Simulation summary

Cr(N2H5)2(SO4)2 in P-1 | r²SCAN+rVV10 | E above hull 143 meV/atom | atomization energy per atom 3.93 eV/atom | mass density 2.42 g/cc